Calculated properties

DD-RSH-CAM predicts that IBr3 in P-1, triclinic (pressure: 2 GPa) has a theoretical energy band gap of 2.17 eV.